DFT results

Within r²SCAN0, strontium bismuth zirconium oxide (Sr₈BiZr₇O₂₄) [P1̄, No. 2] is found to have a calculated VBM–CBM gap of 1.34 eV.